| Compound | Symmetry | System | Theory | Work function [eV] |
|---|---|---|---|---|
| Nb3Hf2C2N3(100) surface | C2/m | 18.4 Å film | r2SCAN | 4.61 |